With DFT (r2SCAN), we obtain for the cubic KBaHgSb(110) surface (space group F-43m, No. 216) (d_slab = 11.6 Å) a specific surface energy of 0.37 J m-2.
With r2SCAN+D3(BJ), we obtain for the hexagonal RbMo3Se3(10-10) surface (space group P6_3/m, No. 176) (d_slab = 8.0 Å) a specific surface energy of 0.33 J m-2.
With SCC-DFTB (tight binding), we obtain for the 4H-Ag(11-20) surface (space group P6_3/mmc, No. 194) (d_slab = 4.3 Å) a specific surface energy of 1.26 J m-2. Measurements on Ag (Fm-3m) find a mean surface energy of 1.14 J/m² (crystal-vapor).
Calculations on the (110) surface of Ti8C3N2 (space group C2/m) (10.2 Å film) with GAM (remark: doubtful: it includes the strain energy of another functional's geometry) yield a specific surface energy of 2.34 J m-2.
Calculations on the (10-10) surface of IrAl6Si2 (space group P-62m) (5.8 Å film) with mBEEF (remark: doubtful: it includes the strain energy of another functional's geometry) yield a specific surface energy of 0.93 J m-2.
With hybrid DFT (HSE06), we obtain for the hexagonal SrLa2Cu6(10-10) surface (space group P6/mmm, No. 191) (d_slab = 19.1 Å) (remark: doubtful: it includes the strain energy of another functional's geometry) a specific surface energy of 1.06 J m-2.
With hybrid DFT (HSE06), we obtain for the trigonal IrRhPd(0001) surface (space group P-3m1, No. 164) (d_slab = 13.3 Å) (remark: doubtful: it includes the strain energy of another functional's geometry) a specific surface energy of 1.29 J m-2.
Calculations on the (11-20) surface of V4InGaC2 (space group P-6m2) (5.9 Å film) with HSEsol (remark: doubtful: it includes the strain energy of another functional's geometry) yield a specific surface energy of 2.71 J m-2.
Calculations on the tetragonal Fe2PtAu(110) surface (space group P4/mmm, No. 123) (d_slab = 3.8 Å) with rMS-RPBEl (remark: doubtful: it includes the strain energy of another functional's geometry) yield a specific surface energy of 1.78 J m-2.
Calculations on the (100) surface of SrNi2Si2N (space group I4/mmm) (3.8 Å film) with hybrid DFT (HSE06) (remark: doubtful: it includes the strain energy of another functional's geometry) yield a specific surface energy of 1.41 J m-2.
Calculations on the monoclinic Zn6S5Se(100) surface (space group C2, No. 5) (d_slab = 17.2 Å) with DFT (LDA) (remark: doubtful: it includes the strain energy of another functional's geometry) yield a specific surface energy of 0.63 J m-2.
With DFT (r2SCAN), we obtain for the tetragonal KTaN2(110) surface (space group I-42d, No. 122) (d_slab = 6.1 Å) a specific surface energy of 1.84 J m-2.
Calculations on the tetragonal Fe3CoNi(110) surface (space group P4mm, No. 99) (d_slab = 3.5 Å) with HISS (remark: doubtful: it includes the strain energy of another functional's geometry) yield a specific surface energy of 1.47 J m-2.
Calculations on the tetragonal Ir8Pt(100) surface (space group I4/mmm, No. 139) (d_slab = 4.1 Å) with SevenNet-l3i5 (machine-learned potential) yield a specific surface energy of 2.65 J m-2.
With DFT (r2SCAN), we obtain for the rhombohedral ordered In0.5Ga0.5F3(11-20) surface (space group R-3, No. 148) (d_slab = 7.8 Å) a specific surface energy of 0.85 J m-2.
With hybrid DFT (HSE06), we obtain for the (001) surface of Mg6Sn5Bi (space group Immm) (21.7 Å film) (remark: doubtful: it includes the strain energy of another functional's geometry) a specific surface energy of 0.52 J m-2.